Simulation summary

We ran ωB97M-V//ωB97X-D3(BJ) on the gas-phase ion-pair formation e⁻ + Rh(Me-amd)(CO) → Rh(CO)⁺ + Me-amd⁻ + e⁻ (Me-amd: N,N'-dimethylacetamidinato) (remark: not checked against measurements; far from the other functionals) and found that its thermodynamic threshold energy at 0 K is 9.02 eV.
When the gas-phase DEA reaction SiHClBr2 + e⁻ → SiHClBr + Br⁻ is calculated with CCSD(T)//ωB97X-D3(BJ) (remark: not checked against measurements), the thermodynamic threshold energy at 0 K is 0.65 eV.
We ran r2SCAN-D4//ωB97X-D3(BJ) on dissociative electron attachment to gas-phase InCl(NH2)2 yielding In(NH2)2⁻ + Cl (remark: not checked against measurements) and found that its thermodynamic threshold energy at 0 K is 2.25 eV.
When the gas-phase dissociative electron attachment e⁻ + Zr(NH2)(NMe2)2 → Zr(NH2)(NMe2)⁻ + NMe2 is calculated with ωB97M-V//ωB97X-D3(BJ) (remark: not checked against measurements), the thermodynamic threshold energy at 0 K is 3.48 eV.